DFT results

We ran r2SCAN on cubic perovskite sodium magnesium fluoride and found that its average electron effective mass is 0.56 mₑ.
When Mg3S2Se (R3) is calculated with r2SCAN, the average electron effective mass is 0.26 mₑ.
We ran mBJ on thenardite-type silver sulfate and found that its average electron effective mass is 0.57 mₑ.
When yavapaiite-type BaSnP2O8 (+0.8% axial strain in the [001] direction) is calculated with LDA, the average electron effective mass is 0.63 mₑ.
We ran rVV10 on GeBiSbTe4 (R-3m) (+2% axial strain in the [1-100] direction) and found that its average electron effective mass is 0.12 mₑ.
We ran r2SCAN on Ta2O5 (Pmm2) (+0.5% uniaxial strain along [001]) and found that its average electron effective mass is 0.59 mₑ.
We ran PBEsol on In5BP6 (Cm) and found that its average electron effective mass is 0.08 mₑ.
We ran LDA on SnGe3Se4 (Pm) (-0.75% biaxial strain parallel to (001)) and found that its average electron effective mass is 0.21 mₑ.
We ran PBE on KAu3O2 (P-3m1) and found that its average electron effective mass is 1.20 mₑ.
When Hf4SSe7 (Cm) (+2.4% biaxial strain parallel to (100)) is calculated with LAK (remark: doubtful), the average electron effective mass is 0.62 mₑ.
We ran PBE on ZnCdTe2 (P3m1) (-2.25% uniaxial strain along [11-20], other dimensions held) and found that its average electron effective mass is 0.07 mₑ.
We ran GLLB-SC on PbGeSSe (Pmc21) (remark: doubtful) and found that its average electron effective mass is 0.25 mₑ.
We ran PBE+D4 on lithium sulfide (Fm-3m) (with the lattice vectors of Li2Se) and found that its average electron effective mass is 0.43 mₑ.
We ran WC on InScN2 (R3m) and found that its average electron effective mass is 0.19 mₑ.
We ran r²SCAN+rVV10 on LiGaGe-type lithium zinc antimonide (at 1.5 gigapascals) (remark: doubtful) and found that its average electron effective mass is 0.32 mₑ.
We ran PBEsol on TlGaTeSe (Ama2) (remark: doubtful: the gap is so narrow that the bands may be inverted) and found that its average electron effective mass is 0.40 mₑ.
We ran mBJ on rutile-type vanadium(II) fluoride ((001) in-plane biaxial strain of +1%, no out-of-plane cell relaxation) and found that its average electron effective mass is 1.79 mₑ.
When PbZnTe2 (P-4m2) is calculated with PBE+D3 (remark: doubtful: the gap is so narrow that the bands may be inverted), the average electron effective mass is 0.23 mₑ.
We ran GLLB-SC on a free-standing 2D crystal of YInTe2Cl2 (in-plane ε_xx = ε_yy = +1.2%) and found that its average electron effective mass is 0.86 mₑ.
When YInGa2O6 (R3) is calculated with LDA, the average electron effective mass is 0.27 mₑ.
We ran PBE on 6H-silicon carbide (+2% biaxial strain parallel to (0001)) (remark: doubtful: the result may have an error that comes from the set-up or the analysis) and found that its average electron effective mass is 0.45 mₑ. In the lab, unstrained SiC (6H, P63mc) shows an electron mass of 0.69 m_e.
When NaLiTa2O6 (R3) (+3% uniaxial strain along [1-100]) is calculated with PBEsol, the average electron effective mass is 0.70 mₑ.
We ran PBE on Ga5AlAs6 (P3m1) (+0.8% axial strain in the [1-100] direction) (remark: doubtful: the gap is so narrow that the bands may be inverted) and found that its average electron effective mass is 0.02 mₑ.
We ran r2SCAN on rock-salt gallium nitride (Fm-3m) and found that its average electron effective mass is 0.24 mₑ. As measured, GaN (wurtzite, P63mc) has an electron mass of 0.2 m_e (at band edge).